First-principles data

A Si dangling bond (backed by three Si, a model of the Pb1 centre) with added Br near the interface of interface between SiO2 and Si(001) (0.7 Å into the Si from interface 2) was studied in r2SCAN meta-GGA (remark: one site in one model; the site was built around H, so may be tight; a lower structure may be missing; not checked against measurements), where its passivation reaction energy (negative if exothermic) exchanging atoms with Br2 molecules (Fermi level at mid-gap of Si) equals -1.83 eV and its passivation reaction energy (negative if exothermic) from HBr, releasing 1/2 H2 (Fermi level at mid-gap of Si) equals -1.30 eV.